Computed values

Within r2SCAN meta-GGA, Al2IrFe (Fm-3m) is found to have a mean Bader basin volume V_Bader of Fe of 14.5 Å^3, a mean Bader basin volume V_Bader of Ir of 27.1 Å^3 and a mean Bader basin volume V_Bader of Al of 4.6 Å^3.
Within r2SCAN meta-GGA, Pt4Rh2Mo (C2/m) is found to have a mean Bader basin volume V_Bader of Mo of 12.1 Å^3, a mean Bader basin volume V_Bader of Rh of 13.9 Å^3 and a mean Bader basin volume V_Bader of Pt of 15.9 Å^3.
Within r2SCAN+rVV10, C7H8ClNO (P21/c) is found to have a mean Bader basin volume V_Bader of C of 9.6 Å^3, a mean Bader basin volume V_Bader of H of 5.4 Å^3, a mean Bader basin volume V_Bader of O of 16.6 Å^3, a mean Bader basin volume V_Bader of N of 13.3 Å^3 and a mean Bader basin volume V_Bader of Cl of 36.5 Å^3.
BaAu6Ga2Ge2 (P-1) was studied in r2SCAN meta-GGA, where its mean Bader basin volume V_Bader of Ba equals 29.5 Å^3, its mean Bader basin volume V_Bader of Au equals 26.6 Å^3, its mean Bader basin volume V_Bader of Ga equals 13.6 Å^3 and its mean Bader basin volume V_Bader of Ge equals 19.1 Å^3.
Ti5CoSn3 (P63/mcm) was studied in r2SCAN meta-GGA, where its mean Bader basin volume V_Bader of Ti equals 12.0 Å^3, its mean Bader basin volume V_Bader of Co equals 17.6 Å^3 and its mean Bader basin volume V_Bader of Sn equals 27.2 Å^3.
NdRhH6 (R-3m) was studied in r2SCAN meta-GGA, where its mean Bader basin volume V_Bader of Nd equals 18.1 Å^3, its mean Bader basin volume V_Bader of Rh equals 16.6 Å^3 and its mean Bader basin volume V_Bader of H equals 6.0 Å^3.
UNaCs2OF5 (I4mm) was studied in r2SCAN+U, where its mean Bader basin volume V_Bader of Cs equals 33.5 Å^3, its mean Bader basin volume V_Bader of Na equals 8.4 Å^3, its mean Bader basin volume V_Bader of U equals 17.4 Å^3, its mean Bader basin volume V_Bader of O equals 17.9 Å^3 and its mean Bader basin volume V_Bader of F equals 16.5 Å^3.
C26H16N8O4 (P-1) was studied in r2SCAN+rVV10, where its mean Bader basin volume V_Bader of C equals 8.7 Å^3, its mean Bader basin volume V_Bader of H equals 5.1 Å^3, its mean Bader basin volume V_Bader of O equals 16.4 Å^3 and its mean Bader basin volume V_Bader of N equals 14.7 Å^3.